Computed values

| crystal | symmetry | method | excess enthalpy over a mechanical mixture of Immm Pb₃S₂Te and Immm Pb₃Se₂Te [meV/atom] |
|---|---|---|---|
| Pb6 S3 Se1 Te2 | C2 | HSE06 | 1.340 |